TlSe-type TlInS2 was studied in r2SCAN+rVV10, where its theoretical density equals 6.29 g/cc, its decomposition energy ΔEd (compound minus competing phases) equals 31 meV per atom and its atomisation energy per atom equals 3.47 eV/atom.